When lithium substituting for silver in LaAg₄Zn (F-43m) (1 in 16) is calculated with r2SCAN, the DOS within ~0.4 eV of EF is 0.433 states/eV per atom. When SrCuMnTe₃(010) (P2₁/m) (8.3 Å film) is calculated with LDA, the DOS within ~0.2 eV of EF is 0.325 states/eV per atom, the spin polarization near the Fermi level is 98.91 % and the highest spin moment of any atom is 3.888 Bohr magnetons. We ran PET-OMat-S (machine-learned potential) on RbSc₅Te₇Se (Cm) and found that its heat of formation is -1.32 eV per atom. When BaMnF₄(010) (Cmc2₁) (15.1 Å film) is calculated with LDA+U (remark: not the ground state), the total magnetic moment per atom is 0.83 μB/atom. When BaIr₂BAs (I4mm) is calculated with r2SCAN-L, the DOS within ~0.2 eV of EF is 0.295 states/eV per atom. When KIrSe2 (R-3m) is calculated with PBEsol, the Debye temperature ΘD from the average sound velocity is 255.5 K. When scandium substituting for yttrium (8-fold site) in Y₅Ge₃O (P6₃/mcm) (1 in 20) is calculated with r2SCAN, the cell parameter a is 8.412 Å, the c is 6.252 Å, the average distance from the dopant site to its 8 nearest neighbors is 2.989 Å and the relative change in mean atomic volume is -1.053 %. We ran PBEsol+DMFT on HfFePtAl (F-43m) and found that its largest paramagnetic-state d-shell local moment at long times is 1.198 Bohr magnetons and its maximum equal-time d-shell moment is 1.938 Bohr magnetons. When a neutral silicon-on-gold antisite defect in YAuSi (P-6m2) (36-atom cell) is calculated with HSE12s, the DOS within ~0.4 eV of EF is 0.407 states/eV per atom. When the (110) surface of W5Ag2 (C2/m) (13.1 Å film) is calculated with r2SCAN+SOC, the DOS within ~0.2 eV of EF is 0.615 states/eV per atom. When arsenic substituting for sulfur (site 5 of 6) in HfZrPtS₆ (P3m1) (1 in 24) is calculated with HSE06+D3(BJ), the calculated width of the largest electronic gap close to EF is 0.487 eV, the calculated energy gap between occupied and unoccupied states is 0.487 eV, the total spin magnetic moment of the cell is 1 Bohr magnetons and the highest spin moment of any atom is 0.226 Bohr magnetons. We ran r2SCAN on silicon substituting for antimony in ordered AlSb₀.₇₅P₀.₂₅ (P-43m) (8.33% Si) and found that its calculated width of the largest electronic gap close to EF is 1.093 eV and its calculated energy gap between occupied and unoccupied states is 0.000 eV. When PtNiF₂(11-20) (R-3m) (7.0 Å film) is calculated with PBEsol+SOC, the highest spin moment of any atom is 1.640 Bohr magnetons and the maximum absolute site-resolved orbital moment m_orb is 0.185 Bohr magnetons. We ran PET-OMAD-S (machine-learned potential) on K2ICl (P4/mmm) and found that its bulk modulus B is 15 GPa. We ran PET-OMat-S (machine-learned potential) on LiTiFePt (F-43m) and found that its Hill shear modulus is 40.68 GPa, its Hill-averaged Young's modulus is 107.4 GPa, its elastic constant C11 is 136.3 GPa, its elastic constant C12 is 81.26 GPa, its elastic constant C44 is 52.83 GPa and its ν (Hill average) is 0.320. We ran LDA on V₆MoAl (Pm-3) and found that its DOS within ~0.4 eV of EF is 1.088 states/eV per atom. We ran PET-OMAD-S (machine-learned potential) on BaAg₃In₄ (P4/mmm) and found that its heat of formation is -0.21 eV per atom. We ran PBEsol on hexagonal perovskite RbCoCl₃(11-20) (13.8 Å film) and found that its DOS within ~0.2 eV of EF is 0.862 states/eV per atom, its spin polarization near the Fermi level is -97.48 % and its highest spin moment of any atom is 2.484 Bohr magnetons. When ordered CdS₀.₂Se₀.₆Te₀.₂(11-20) (R3m) (8.6 Å film) is calculated with r2SCAN, the ionization potential (IP) is 5.88 eV. When yttrium substituting for scandium (11-fold site) in Sc₆RuTe₂ (P31m) (1 in 18) is calculated with r2SCAN+SOC (remark: doubtful: it includes the strain energy of another functional's geometry), the ΔE_sub is -0.25 eV. When Ta₂S₅ (C2/c) is calculated with r2SCAN, the cell parameter a is 15.18 Å, the cell parameter along the b axis is 6.257 Å, the c is 6.744 Å, the theoretical density is 5.633 g/cm^3, the average distance from each atom to its closest neighbor is 2.297 Å and the angle between the a and c axes of the conventional cell is 106.0 °. When Sn₂HgBi₂(001) (P-1) (23.0 Å film) is calculated with OFR2 (remark: doubtful: it includes the strain energy of another functional's geometry), the surface energy γ is 0.55 J m⁻². When TaNbPd(100) (P4/nmm) (6.5 Å film) is calculated with SCAN+rVV10, the workfunction is 3.98 eV. We ran HSE06+D3(BJ) on a sheet of ZrMoSe4 (Cm) (2 layers) and found that its calculated smallest valence-to-conduction band gap at the same k-point is 0.765 eV. We ran r2SCAN+SOC on TaNb₂Mo₃ (P4/mmm) and found that its DOS within ~0.4 eV of EF is 0.712 states/eV per atom. When a neutral vacant mercury site in ordered Cd₀.₅Hg₀.₂₅Zn₀.₂₅S (P1) (32-atom cell, from the pure elements) is calculated with PBEsol (remark: doubtful), the defect formation energy is 2.91 eV. We ran PBEsol on a neutral native fluorine interstitial in LiVF₄ (Cmmm) (24-atom cell) and found that its largest host-atom relaxation distance is 0.512 Å. We ran PET-OMat-S (machine-learned potential) on Sc₂Se(10-11) (P6₃/mmc) (8.9 Å film) and found that its surface energy γ is 0.88 J m⁻². When Sc₃RhCo₂ (P4/mmm) is calculated with HSE06, the total magnetic moment per atom is 0.09 μB/atom. We ran HSE06 on a 2D form of CaMnCl₆ (C2) (2 layers) and found that its calculated VBM–CBM gap is 2.35 eV. We ran r2SCAN on RhCo₂(100) (P4/nmm) (5.2 Å film) (remark: doubtful: it includes the strain energy of another functional's geometry) and found that its surface energy γ is 2.36 J m⁻². When InSb₂Se(010) (P-1) (20.9 Å film) is calculated with sX-LDA, the calculated VBM–CBM gap is 0.97 eV.